DFT results

Nb3S4 [P-3m1], sheet, 1 layer by rVV10 → ΔE_f -1.1 eV atom⁻¹
AlIn₂GaAs₄ [P4̄2m] by PET-MAD-S 1.6 (machine-learned potential) → highest Γ-point phonon frequency of the simulation cell 331.3 cm^-1, ΔE_mix vs. P4̄3m AlGa₃As₄ and P4̄3m AlIn₃As₄ 12.03 meV per atom
V₅GaGe₂(101) surface [I4/mcm], film 8.5 angstroms in thickness by GGA-PBEsol → work function φ 4.4 eV
PtPd₁₄Bi [Amm2], neutral Pt-on-Pd antisite defect (PtPd) (site 7 of 7), 32-atom supercell by GGA-PBEsol → N(E) within ~0.4 eV of E_F 1.480 states/eV per atom